Calculated properties

r2SCAN on r2SCAN+rVV10 geometries predicts that the reaction Si-CH3 + HBr → Si-Br + CH4 of one molecule with one Si-CH3 bond in hydrogenated amorphous silicon carbonitride (SiCN:H) with 39% H (modelled as Si36N22C28H54) (at one 1.88 Å bond picked for a low transition state, with the attacked Si bonded to 1 N and 3 C, and the leaving C to 3 H and 1 Si at angles of 106°, 112° and 116° to the bond) (remark: not checked against measurements; the glass is a bond-switching model) has an energy of the molecule beside the bond before it reacts (relative to the free gas and the empty glass) of 0.40 eV. r2SCAN on r2SCAN+rVV10 geometries predicts that the reaction Si-C + HF → Si-F + H-C of one molecule with one Si-C bond in hydrogenated amorphous silicon carbide (SiC:H) with 42% H (modelled as Si40C44H60) (at one 1.89 Å bond picked as typical, with the attacked Si bonded to 4 C, and the leaving C to 2 H and 2 Si at angles of 105°, 107° and 115° to the bond) (remark: not checked against measurements; the glass is a bond-switching model) has an energy of the molecule beside the bond before it reacts (relative to the free gas and the empty glass) of -0.17 eV. r2SCAN+rVV10 predicts that the reaction Si-O + NH3 → Si-NH2 + H-O of one molecule with one Si-O bond in fluorosilicate glass (SiOF) with 7% F (modelled as Si36F8O68) (at one 1.61 Å bond picked for a low transition state, with the attacked Si bonded to 1 F and 3 O, and the leaving O to 2 Si at an angle of 135° to the bond) (remark: not checked against measurements; the glass is a bond-switching model; other bonds change too) has an energy of the molecule beside the bond before it reacts (relative to the free gas and the empty glass) of -0.47 eV. r2SCAN+rVV10 gives the reaction Si-N + NH3 → Si-NH2 + H-N of one molecule with one Si-N bond in amorphous hydrogenated silicon-rich nitride (SiN:H) with 13 atomic percent hydrogen (simulation cell Si52N56H16) (at one 1.78 Å bond picked for a low transition state, with the attacked Si bonded to 3 N and 1 Si, and the leaving N to 3 Si at angles of 103° and 113° to the bond) (remark: not checked against measurements; the glass is a bond-switching model) an energy of the molecule beside the bond before it reacts (relative to the free gas and the empty glass) of -0.96 eV. r2SCAN on r2SCAN+rVV10 geometries gives the reaction Si-OH + HCl → Si-Cl + H2O of one molecule with one Si-OH bond in a-SiO2 with OH:Si = 1:6 (Si36O75H6 cell) (at one 1.62 Å bond picked for a low transition state, with the attacked Si bonded to 4 O, and the leaving O to 1 H and 1 Si at an angle of 118° to the bond) (remark: not checked against measurements; the glass is a bond-switching model) an energy of the molecule beside the bond before it reacts (relative to the free gas and the empty glass) of -0.29 eV. PBE0-D3(BJ) on r2SCAN+rVV10 geometries predicts that the reaction P-O + HCl → P-Cl + H-O of one molecule with one P-O bond in phosphosilicate glass with one P to eight Si (modelled as Si32P4O74) (at one 1.57 Å bond picked as typical, with the attacked P bonded to 4 O, and the leaving O to 1 P and 1 Si at an angle of 134° to the bond) (remark: not checked against measurements; the glass is a bond-switching model) has an energy of the molecule beside the bond before it reacts (relative to the free gas and the empty glass) of -0.41 eV. PBE0-D3(BJ) on r2SCAN+rVV10 geometries predicts that the reaction B-N + HF → B-F + H-N of one molecule with one B-N bond in amorphous SiBCN with 8% H (modelled as Si28B24N54C8H10) (at one 1.51 Å bond picked as typical, with the attacked B bonded to 2 N and 1 C, and the leaving N to 1 B and 2 Si at angles of 124° and 140° to the bond) (remark: not checked against measurements; the glass is a bond-switching model; this glass's gap and easiest reactions may be those of defects) has an energy of the molecule beside the bond before it reacts (relative to the free gas and the empty glass) of 0.35 eV. PBE0-D3(BJ) on r2SCAN+rVV10 geometries gives the reaction Si-CH3 + H2O → Si-OH + CH4 of one molecule with one Si-CH3 bond in OSG network (SiCOH) of composition Si22C22O33H66 with as many CH3 groups as silicon atoms (at one 1.84 Å bond picked for a low transition state, with the attacked Si bonded to 3 O and 1 C, and the leaving C to 3 H and 1 Si at angles of 111°, 111° and 112° to the bond) (remark: not checked against measurements; the glass is a bond-switching model) an energy of the molecule beside the bond before it reacts (relative to the free gas and the empty glass) of -0.36 eV. PBE0-D3(BJ) on r2SCAN+rVV10 geometries predicts that the reaction Si-CH3 + H2 → Si-H + CH4 of one molecule with one Si-CH3 bond in carbon-doped oxide (SiCOH) with one CH3 for every three Si (amorphous Si30C10O55H30 model) (at one 1.83 Å bond picked as typical, with the attacked Si bonded to 3 O and 1 C, and the leaving C to 3 H and 1 Si at angles of 109°, 111° and 113° to the bond) (remark: not checked against measurements; the glass is a bond-switching model) has an energy of the molecule beside the bond before it reacts (relative to the free gas and the empty glass) of -0.10 eV. rev-vdW-DF2 on r2SCAN+rVV10 geometries gives the reaction Si-CH3 + HBr → Si-Br + CH4 of one molecule with one Si-CH3 bond in methyl-terminated OSG (SiCOH) with Me/Si ≈ 0.67 (Si27C18O45H54 cell) (at one 1.85 Å bond picked for a low transition state, with the attacked Si bonded to 3 O and 1 C, and the leaving C to 3 H and 1 Si at angles of 110°, 111° and 112° to the bond) (remark: not checked against measurements; the glass is a bond-switching model) an energy of the molecule beside the bond before it reacts (relative to the free gas and the empty glass) of -0.31 eV. r2SCAN+rVV10 gives the reaction Si-N + H2 → Si-H + H-N of one molecule with one Si-N bond in hydrogenated amorphous silicon nitride (a-SiN:H, 20 at.% H, Si44N62H26 supercell) (at one 1.75 Å bond picked for a low transition state, with the attacked Si bonded to 4 N, and the leaving N to 3 Si at angles of 116° and 133° to the bond) (remark: not checked against measurements; the glass is a bond-switching model) an energy of the molecule beside the bond before it reacts (relative to the free gas and the empty glass) of 0.05 eV. rev-vdW-DF2 on r2SCAN+rVV10 geometries predicts that the reaction Si-O + H2 → Si-H + H-O of one molecule with one Si-O bond in amorphous Si28B6P4O75 (BPSG, 3 B : 2 P : 14 Si) (at one 1.6 Å bond picked for a low transition state, with the attacked Si bonded to 4 O, and the leaving O to 2 Si at an angle of 149° to the bond) (remark: not checked against measurements; the glass is a bond-switching model) has an energy of the molecule beside the bond before it reacts (relative to the free gas and the empty glass) of 0.18 eV. rev-vdW-DF2 on r2SCAN+rVV10 geometries gives the reaction B-N + NH3 → B-NH2 + H-N of one molecule with one B-N bond in sp²-hybridized amorphous BN (at one 1.46 Å bond picked as typical, with the attacked B bonded to 3 N, and the leaving N to 3 B at angles of 106° and 128° to the bond) (remark: not checked against measurements; the glass is a bond-switching model; other bonds change too; the molecule is no longer intact at the start) an energy of the molecule beside the bond before it reacts (relative to the free gas and the empty glass) of 0.01 eV. r2SCAN+rVV10 predicts that the reaction Si-C + H2 → Si-H + H-C of one molecule with one Si-C bond in organosilicate glass (SiCOH) with CH2 as a quarter of its bridges (modelled as Si32C16O48H32) (at one 1.87 Å bond picked as typical, with the attacked Si bonded to 1 O and 3 C, and the leaving C to 2 H and 2 Si at angles of 109°, 110° and 116° to the bond) (remark: not checked against measurements; the glass is a bond-switching model) has an energy of the molecule beside the bond before it reacts (relative to the free gas and the empty glass) of -0.09 eV. r2SCAN on r2SCAN+rVV10 geometries gives the reaction Si-O + NH3 → Si-NH2 + H-O of one molecule with one Si-O bond in amorphous SiOₓ with x = 1.75 (modelled as Si40O70) (at one 1.61 Å bond picked as typical, with the attacked Si bonded to 4 O, and the leaving O to 2 Si at an angle of 142° to the bond) (remark: not checked against measurements; the glass is a bond-switching model; other bonds change too) an energy of the molecule beside the bond before it reacts (relative to the free gas and the empty glass) of -0.29 eV. r2SCAN+rVV10 predicts that the reaction Si-O + HBr → Si-Br + H-O of one molecule with one Si-O bond in Si2N2O (amorphous) (at one 1.64 Å bond picked as typical, with the attacked Si bonded to 1 O and 3 N, and the leaving O to 2 Si at an angle of 126° to the bond) (remark: not checked against measurements; a learned potential made the glass) has an energy of the molecule beside the bond before it reacts (relative to the free gas and the empty glass) of 0.25 eV.